1. clean W(110), Mo(CO)6 adsorbed on a full inhibitor layer of iodoethane (bound by EtI → C2H4* + I* + ½ H2; 2.7 per nm²), A = 1.48 nm², P = 10 Pa: transition-state theory on rev-vdW-DF2//r²SCAN+rVV10 (remark: not checked against measurements; with estimated vibrations) log10 of the equilibrium fractional coverage by the intact molecule, ignoring reactions (250 °C) -9.8
2. non-crystalline SiO₂ with 4.1 surface OH groups per square nanometer, bis(cyclopentadienyl)dihydridomolybdenum adsorbed on a full inhibitor layer of (dimethylamino)trimethylsilane (bound by SiMe3(NMe2) + H* → SiC3H9* + C2H7N; 2.8 per nm²), less one molecule per cell,, A = 1.45 nm², P = 10 Pa: transition-state theory on rev-vdW-DF2//r²SCAN+rVV10 (remark: not checked against measurements; one patch of a glass that a learned potential made; the slab has a lower form; with estimated vibrations) log10 of the equilibrium fractional coverage by the intact molecule, ignoring reactions (250 °C) -7.5
3. bare Cu(111), tricarbonyl(trimethylenemethane)ruthenium adsorbed on a full inhibitor layer of CF3COOH (bound by CF3COOH → C2O2F3* + ½ H2; 6.1 per nm²), 1.48 nm² cell, gas at 10 Pa: transition-state theory on optB88-vdW//r²SCAN+rVV10 (remark: not checked against measurements; with estimated vibrations) log10 of the equilibrium fractional coverage by the intact molecule, ignoring reactions (250 °C) -10.3
4. native oxide of molybdenum, modeled as amorphous MoO₃ with 4.1 OH per nm², H2 adsorbed on a full inhibitor layer of (dimethylamino)trimethylsilane (bound by SiMe3(NMe2) + H* → SiC3H9* + C2H7N; 2.7 per nm²), A = 1.46 nm², P = 10 Pa: transition-state theory on optB88-vdW//r²SCAN+rVV10 (remark: r2SCAN+rVV10 missed its lab check on layers' densities and losses; one patch of a glass that a learned potential made) log10 of the equilibrium fractional coverage by the intact molecule, ignoring reactions (250 °C) -9.0
5. non-crystalline Al₂O₃ with 7.2 surface OH groups per square nanometer, MoOCl4 adsorbed on a full inhibitor layer of butylphosphonic acid (bound by BuPO3H2 + OH* → PC4H10O3* + H2O; 5.4 per nm²), A = 1.11 nm², P = 10 Pa: transition-state theory on optB88-vdW//r²SCAN+rVV10 (remark: not checked against measurements; one patch of a glass that a learned potential made; the reference layer relaxed to a lower form; the slab has a lower form; with estimated vibrations) log10 of the equilibrium fractional coverage by the intact molecule, ignoring reactions (400 °C) -8.5
6. Cu2O(100) with 5.6 bridging OH per nm² (a model of copper's native oxide), (benzene)(1,3-cyclohexadiene)ruthenium adsorbed, 1.43 nm² cell, gas at 10 Pa: transition-state theory on r²SCAN+rVV10 (remark: not checked against measurements) log10 of the equilibrium fractional coverage by the intact molecule, ignoring reactions (250 °C) -4.8
7. bare TiN(100), WF6 adsorbed on a full inhibitor layer of acetylacetone (enol) (bound by Hacac → C5H7O2* + ½ H2; 3.4 per nm²), 1.78 nm² cell, gas at 10 Pa: transition-state theory on r²SCAN+rVV10 (remark: not checked against measurements; each molecule is taken to wait as the bound ion; its electronic state is in doubt; the adsorbed precursor is ionized, so this holds only at about one per cell; with estimated vibrations) log10 of the equilibrium fractional coverage by the intact molecule, ignoring reactions (400 °C) -2.8
8. a-Si₃N₄ with an areal density of 4.3 per nm² for NH₂ and 4.3 per nm² for NH, HfI4 adsorbed on a full inhibitor layer of butanal (bound by butanal → C4H8O*; 0.9 per nm²), A = 1.16 nm², P = 10 Pa: transition-state theory on rev-vdW-DF2//r²SCAN+rVV10 (remark: not checked against measurements; one patch of a glass that a learned potential made; the slab has a lower form; with estimated vibrations) log10 of the equilibrium fractional coverage by the intact molecule, ignoring reactions (250 °C) -1.0
9. Si(100)-(2×1), with one H on each dimer atom, MoCl5 adsorbed on a full inhibitor layer of butylphosphonic acid (bound by BuPO3H2 + H* → PC4H10O3* + H2; 5.1 per nm²), less one molecule per cell,, 1.18 nm² cell, gas at 10 Pa: transition-state theory on HSE06-D3(BJ)//r²SCAN+rVV10 (remark: not checked against measurements; its electronic state is in doubt; with estimated vibrations) log10 of the equilibrium fractional coverage by the intact molecule, ignoring reactions (400 °C) -8.6
10. non-crystalline Ta₂O₅ with 4.7 surface OH groups per square nanometer, bis(ethylcyclopentadienyl)ruthenium adsorbed on a full inhibitor layer of trimethoxy(propyl)silane (bound by Si(nPr)(OMe)3 + H* → SiC5H13O2* + CH4O; 1.6 per nm²), less one molecule per cell,, A = 1.27 nm², P = 10 Pa: transition-state theory on r²SCAN+rVV10 (remark: not checked against measurements; one patch of a glass that a learned potential made; the slab has a lower form; with estimated vibrations) log10 of the equilibrium fractional coverage by the intact molecule, ignoring reactions (250 °C) -4.0
11. non-crystalline HfO₂ with 6.7 surface OH groups per square nanometer, chlorotrimethylsilane adsorbed, A = 1.19 nm², P = 10 Pa: transition-state theory on rev-vdW-DF2//r²SCAN+rVV10 (remark: not checked against measurements; one patch of a glass that a learned potential made) log10 of the equilibrium fractional coverage by the intact molecule, ignoring reactions (250 °C) -6.1
12. clean Ru(0001), tetrakis(ethylmethylamido)hafnium adsorbed on a full inhibitor layer of (dimethylamino)trimethylsilane (bound by SiMe3(NMe2) → SiC5H14N* + ½ H2; 1.9 per nm²), A = 1.57 nm², P = 10 Pa: transition-state theory on r²SCAN+rVV10 (remark: not checked against measurements; with estimated vibrations) log10 of the equilibrium fractional coverage by the intact molecule, ignoring reactions (250 °C) -10.7